First-principles data

Compound & System & Theory & Remark & Shortest O_ads–Ta_surf bond distance [Å] \\
\hline
EtOH adsorbed on bare θ-TaN(0001), ending in Ta & coverage 1.12 × 10¹⁴ cm⁻², molecular state & rev-vdW-DF2 & the surface is metastable, as it has a lower form; at best metastable, as a reacted form is lower in r2SCAN+rVV10 & 2.19 \\